| Compound | Symmetry | Case | Theory | Remark | Result |
|---|---|---|---|---|---|
| Hf11N15 | C2/m | - | DFT (r2SCAN) | - | V/N 13.1 A^3/atom |
| Hf2N3H2 | R-3m | - | the RPA on the rivals' mixture (on r²SCAN's orbitals) | - | E_RPA(compound) − E_RPA(competing phases) 87 meV atom⁻¹ |
| angelellite (Fe4O3(AsO4)2) | - | - | r²SCAN+U | - | theoretical Eg^dir 2.42 eV |
| LiMg2AlTeSe2S | R-3m, rhombohedral | - | DFT (r2SCAN) | - | shear modulus 19 GPa; tensile modulus 49 GPa |
| Na14Cd3Sb4O20 | P1, triclinic | - | DFT (r2SCAN) | - | formation energy -1.72 eV atom⁻¹ |
| CsSm2CuSe4 | Cmcm | - | r²SCAN+rVV10 | 4f moments left out | magnetic moment 0.00 Bohr magnetons per atom |
| Sc2VO5 | Cmc21 | - | r²SCAN+rVV10 | the magnetic order is undecided | highest magnetic moment on any atom 0.75 μB; saturation magnetization 0.12 T; energetic preference for ferromagnetism over the lowest-lying alternative ordering 1 meV per magnetic atom |
| FeZrF6 | Immm, orthorhombic | - | r²SCAN+U | - | crystallographic density Dx 3.20 g/cc; energy above the convex hull of competing phases 22 meV atom⁻¹ |
| MgGa2GeN4 | Pmn21, orthorhombic | (110)-oriented surface | DFT (r2SCAN) | - | ionization energy 5.33 eV |
| ThNi7 | P-3m1, trigonal | - | DFT (r2SCAN) | - | formation energy -0.25 eV atom⁻¹ |
| TmNi2Si2 | I4/mmm, tetragonal | (103)-oriented surface | RPBE | - | DFT (RPBE) adsorption energy for H* -0.25 eV; DFT (RPBE) adsorption energy for S* -1.98 eV; RPBE adsorption energy difference E_ads(H) − E_ads(S) 1.73 eV |
| CuAsO3 | R-3 | - | r²SCAN+D4 | - | magnetic moment 0.00 Bohr magnetons per atom |
| MgBeF4 | I41/amd, tetragonal | - | hybrid DFT (HSE06) | - | formation energy -3.50 eV atom⁻¹ |
| Mg12Zn2AlMoTe16 | I-42m, tetragonal | - | r²SCAN+rVV10 | - | V/N 32.5 A^3/atom |
| Rh7Ga2As3 | R-3m, rhombohedral | - | r²SCAN+rVV10 | - | bulk modulus B0 195 GPa |
| Zr2Co5AlB2 | P4/mbm | (001) surface | DFT (r2SCAN) | - | E_surf 2.67 J m⁻² |
| TaO(AsO4) | Cmc21, orthorhombic | - | an optimally tuned hybrid (PBE-based) | - | tuned amount of Fock exchange in the short range 24.3 %; second central moment of the Wannier function used in the tuning procedure 1.10 Å² |
| In3Se4S | Cm, monoclinic | - | RPBE | on (001) | zero-charge potential calculated with the RPBE functional 0.51 V; RPBE electric double-layer capacitance 9.4 μF/cm² |
| LaAg2AlS4 | I222 | - | hybrid DFT (HSE06) | - | formation energy -1.19 eV atom⁻¹ |
| ScMg5 | P3m1 | - | DFT (r2SCAN) | the magnetic order is undecided | magnetic moment 0.04 Bohr magnetons per atom |
| CsBSe2 | R-3c | - | hybrid DFT (HSE06) | - | formation energy -0.76 eV atom⁻¹ |
| ScNbFeAl3 | R-3m, rhombohedral | - | DFT (r2SCAN) | - | highest magnetic moment on any atom 2.63 μB; saturation magnetization 0.26 T; abs((N_↑ − N_↓)/(N_↑ + N_↓)) at EF 27 %; energetic preference for ferromagnetism over the lowest-lying alternative ordering 71.4 meV per magnetic atom |
| SrLa2IrO6 | P21/c, monoclinic | - | DFT (r2SCAN) | - | crystallographic density Dx 7.43 g/cc; energy above the convex hull of competing phases 75 meV atom⁻¹; atomization energy per atom 6.08 eV atom⁻¹ |
| Hf26Ta4W2C19N13 | P4/mmm, tetragonal | - | DFT (r2SCAN) | - | crystallographic density Dx 13.47 g/cc; atomization energy per atom 7.91 eV atom⁻¹; total DOS at the Fermi energy 0.297 per eV per atom |
| AcZr2N3 | P-3m1, trigonal | - | DFT (r2SCAN) | - | crystallographic density Dx 8.72 g/cc; energy above the convex hull of competing phases 56 meV atom⁻¹; atomization energy per atom 6.56 eV atom⁻¹; total DOS at the Fermi energy 0.26 per eV per atom |
| Ba2YCu3O7 | Pmmm | - | DFT (r2SCAN) | - | highest magnetic moment on any atom 0.40 μB; saturation magnetization 0.00 T; abs((N_↑ − N_↓)/(N_↑ + N_↓)) at EF 0.00 %; energetic preference for ferromagnetism over the lowest-lying alternative ordering -26.1 meV per magnetic atom |
| Sc2Al2S2F7 | I4/mmm, tetragonal | - | DFT (r2SCAN) | - | formation energy -3.42 eV atom⁻¹ |
| Cu2MoTe4 | I-42m, tetragonal | - | DFT (r2SCAN) | - | V/N 29.0 A^3/atom |
| ordered In0.2Ga0.8N | P3m1, trigonal | - | DFT (r2SCAN) | - | bulk modulus B0 180 GPa |
| ordered GeSe0.75S0.25 | Pm, monoclinic | - | r²SCAN+D4 | - | formation energy -0.23 eV atom⁻¹ |
| Cs3TiS3 | P-1 | (010) surface | DFT (r2SCAN) | - | E_surf 0.24 J m⁻² |
| B2As3S2 | P3 | - | r²SCAN+rVV10 | - | V/N 19.5 A^3/atom |